DFT results

With r2SCAN-D4/SMD//B3LYP-D4 with no outer waters, we obtain for the reaction [Bi(H2O)8]³⁺ + C4H4O6²⁻ ⇌ [Bi(C4H4O6)(H2O)5]⁺ + 3 H2O in aqueous solution (ligand, in any protonation state: L-tartrate) (remark: the same calculation in ωB97M-V/SMD missed its lab check; the method's mean absolute error on like measurements is 8.8 log units) a log10 of the binding constant at 25 °C of 16.3.

Calculations on the ligand substitution reaction [In(H2O)6]³⁺ + C5H5N → [In(C5H5N)(H2O)5]³⁺ + H2O in water (ligand, in any protonation state: pyridine) with PBE0-D3(BJ)/SMD//B3LYP-D4 with 12 explicit outer waters (remark: the same calculation in ωB97M-V/SMD missed its lab check; the method's mean absolute error on like measurements is 2.2 log units) yield a log10 of the binding constant at 25 °C of 6.7.

Calculations on the ligand substitution [Ru(NO3)(H2O)5]²⁺ + NO3⁻ ⇄ [Ru(NO3)2(H2O)4]⁺ + H2O in aqueous medium (ligand, in any protonation state: nitrate) with LC-ωPBE-D3(BJ)/SMD//B3LYP-D4 with no outer waters (remark: the same calculation in ωB97M-V/SMD missed its lab check; the method's mean absolute error on like measurements is 8.8 log units) yield a log10 of the binding constant at 25 °C of 3.2.

Calculations on the reaction [Co(H2O)6]²⁺(aq) + Br⁻(aq) ⇌ [CoBr(H2O)5]⁺(aq) + H2O with PBE0-D3(BJ)/SMD//B3LYP-D4 with 12 explicit outer waters (remark: the same calculation in ωB97M-V/SMD missed its lab check; the method's mean absolute error on like measurements is 2.2 log units) yield a log10 of the binding constant at 25 °C of 1.3.

Calculations on the aqueous equilibrium [Zn(NH2OH)(H2O)5]²⁺ + NH2OH ⇌ [Zn(NH2OH)2(H2O)4]²⁺ + H2O (ligand, in any protonation state: hydroxylamine) with LC-ωPBE-D3(BJ)/SMD//B3LYP-D4 with no outer waters (remark: the same calculation in ωB97M-V/SMD missed its lab check; the method's mean absolute error on like measurements is 8.8 log units; a structure keeps a stray imaginary mode) yield a log10 of the binding constant at 25 °C of 2.7.

With PBE0-D3(BJ)/SMD//B3LYP-D4 with no outer waters, we obtain for aqueous complex formation ([Ca(H2O)9]^2+ + C3H2O4^2- = [Ca(C3H2O4)(H2O)7] + 2 H2O) (ligand, in any protonation state: malonate) (remark: the same calculation in ωB97M-V/SMD missed its lab check; the method's mean absolute error on like measurements is 8.8 log units) a log10 of the binding constant at 25 °C of 11.2.

Calculations on the reaction [Ni(H2O)6]²⁺ + C2H3N3 ⇌ [Ni(C2H3N3)(H2O)5]²⁺ + H2O in aqueous solution (ligand, in any protonation state: 1,2,3-triazole) with ωB97M-V/SMD//B3LYP-D4 with no outer waters (remark: this method missed its lab check; the method's mean absolute error on like measurements is 8.1 log units; a structure keeps a stray imaginary mode) yield a log10 of the binding constant at 25 °C of 2.1 and a standard Gibbs energy of reaction at 25 °C of -12.1 kJ/mol.

Calculations on [Ru(H2O)6]^3+ + CN^- <=> [Ru(CN)(H2O)5]^2+ + H2O (aqueous) (ligand, in any protonation state: cyanide) with PBE0-D3(BJ)/SMD//B3LYP-D4 with 12 explicit outer waters (remark: the same calculation in ωB97M-V/SMD missed its lab check; the method's mean absolute error on like measurements is 2.2 log units) yield a log10 of the binding constant at 25 °C of 25.5.